Q: What does HSE06 on r2SCAN geometries give for an O atom (neighbours Ga at 1.91 Å (which has 3 O), Zn at 1.95 Å (4 O), In at 2.16 Å (6 O); 2.86 Å from the defect) at an O vacancy with one H 2.2 Å away (charge 0; as H on metal; the missing O was bonded to 2 In and 1 Ga; the metals nearest to the vacant site are In at 1.7 Å, Ga at 1.9 Å, In at 2.9 Å, Zn at 3.2 Å and In at 3.4 Å) in amorphous In-Ga-Zn oxide (In:Ga:Zn = 3:1:1) (remark: not checked against measurements; a learned potential made the glass; it may ionize in a larger cell; this form is never the stable one in HSE06)?
A: The one-third of the trace of the ¹⁷O hyperfine tensor is -100 MHz, the ¹⁷O HFC tensor principal value of least magnitude is -84.0 MHz, the intermediate-magnitude principal value of the ¹⁷O hyperfine tensor is -85.0 MHz and the oxygen-17 principal hyperfine parameter A of largest magnitude is -131 MHz.

Task: estimate the r²SCAN result for an O atom (neighbours Ga at 1.86 Å (which has 5 O), Ga at 1.91 Å (4 O), Ga at 1.97 Å (6 O); 2.93 Å from the defect) at an O vacancy with one H 3.3 Å away (charge 0; as H on metal; the missing O was bonded to 3 Ga; the metals nearest to the vacant site are Ga at 1.4 Å, Ga at 1.8 Å, Ga at 2.2 Å, Ga at 3.2 Å and Ga at 3.6 Å) in amorphous In-Ga-O with In:Ga = 1:5 (remark: not checked against measurements; a learned potential made the glass; this form is never the stable one in HSE06).
Answer: one-third of the trace of the ¹⁷O hyperfine tensor -41.9 MHz, ¹⁷O HFC tensor principal value of least magnitude -28.8 MHz, intermediate-magnitude principal value of the ¹⁷O hyperfine tensor -28.9 MHz and oxygen-17 principal hyperfine parameter A of largest magnitude -67.9 MHz